Computed values

PBEsol ΔSCF on r2SCAN geometries gives rhenium substituting for molybdenum next to nitrogen substituting for sulfur in 2H-MoS2 (2H polytype, at the measured lattice, charge 0, atom: Re with 1 N at 2.02 Å and 5 S at 2.39 to 2.40 Å, part of the defect) (remark: such values missed their lab check, which had only other elements; the frozen core may make Re's shifts too large) a ΔEB(Re 4f) relative to Re_Mo (q = +1) of -0.34 eV.